When hexagonal WC(11-20)/tetragonal SnO2(101), fit 2 is calculated with r2SCAN+rVV10 with HSE06 band edges (remark: this method failed a lab check: a barrier's change between two metals on one substrate), the electron barrier is 0.137 eV and the hole barrier is 2.72 eV.